Computed values

## bare Ru(0001) as against amorphous HfO$_2$ with 6.7 × 10¹⁴ OH/cm², initial uptake of tetrakis(dimethylamido)hafnium after the inhibitor trimethylamine (100 Pa; a layer with a one-molecule gap in each cell wherever it stays), at 10 Pa precursor
transition-state theory on r2SCAN+rVV10 (no better than guessing on published processes) results
remark: this method missed its lab check on sticking probabilities; first steps on ideal surfaces, not a film's selectivity; one patch of a glass that a learned potential made; the limits are for a further step that takes 1 s or no time; this approach missed its lab check on selectivity; uptake on Ru(0001) may be too high
lower bound on log10 of the ratio of uptake rates, Ru(0001) to HfO$_2$, at 150 °C: -5.5
lower bound on log10 of the ratio of uptake rates, Ru(0001) to HfO$_2$, at 250 °C: -6.5
lower bound on log10 of the ratio of uptake rates, Ru(0001) to HfO$_2$, at 350 °C: -7.1
upper limit of log10(R_Ru(0001)/R_HfO$_2$) for uptake at 150 °C: -3.4
upper limit of log10(R_Ru(0001)/R_HfO$_2$) for uptake at 250 °C: -4.8
upper limit of log10(R_Ru(0001)/R_HfO$_2$) for uptake at 350 °C: -5.7